crystal  space group  method  lowest optical phonon at the zone centre (negative if imaginary) [cm⁻¹]
C₃GeSi₃Sn  P3m1  PBE  86.53